formula; case; functional; remark; ΔE_f per adsorbate at 1.0 nm^-2 vs. CH4(g) and H2(g), mean [eV]; ΔE_f per adsorbate at 3.0 nm^-2 vs. CH4(g) and H2(g), mean [eV]; ΔE_f per adsorbate at 4.0 nm^-2 vs. CH4(g) and H2(g), mean [eV]; ΔE_f per adsorbate at 5.0 nm^-2 vs. CH4(g) and H2(g), mean [eV]; ΔE_f per adsorbate at 6.0 nm^-2 vs. CH4(g) and H2(g), mean [eV]; ΔE_f per adsorbate at 7.0 nm^-2 vs. CH4(g) and H2(g), mean [eV]
an adlayer of C2H5 on Al-terminated NiAl(100); 1.0 nm² cell; RPBE//rev-vdW-DF2; not checked against measurements; 1.00; 1.08; 1.12; 1.26; 1.43; 1.60